Task: estimate the PBE result for ordered In₀.₇₅Al₀.₂₅N (Pm, monoclinic).
Answer: mean distance from the In site to its 4 nearest neighbours 2.174 Å

Q: What does PBE give for GaIn5N6 (Cm)?
A: The mean distance from the In site to its 4 nearest neighbours is 2.178 Å.